Simulation summary

Formula; Case; Method; Remark; Mean reaction energy per molecule [eV]; Adsorption reaction energy of the weakest-bound molecule in the layer (negative = exothermic) [eV]
bare TiN(100); full inhibitor layer of methanesulfonic acid (bound by MeSO3H → CH3SO3* + ½ H2), 1.78 nm² cell, 5.6 molecules per nm²; r2SCAN+rVV10; this method missed its lab check on layers' densities and losses; -2.96; -2.88